Computed values

Formula  Symmetry  Case  Functional  Remark  Minimum H ion energy to give the threshold recoil (for any lasting damage) [eV]  Minimum He ion energy to give the threshold recoil (for any lasting damage) [eV]  Minimum B ion energy to give the threshold recoil (for any lasting damage) [eV]  Minimum F ion energy to give the threshold recoil (for any lasting damage) [eV]  Minimum Ar ion energy to give the threshold recoil (for any lasting damage) [eV]  Minimum As ion energy to give the threshold recoil (for any lasting damage) [eV]
GaN  P6₃mc, #186  Ga primary knock-on atom (PKA), 192-atom wurtzite supercell at 0 K, primary knock-on atom bound to 4 N, impulse approx. 3° from [101̄0] and 59° from aiming at a bonded neighbour, launch line offset 0.6 Å from the N atom 3.7 Å ahead  r2SCAN molecular dynamics  not checked against measurements; from the kinematics of one head-on collision with a free atom  874  239  106  72.9  53.0  49.2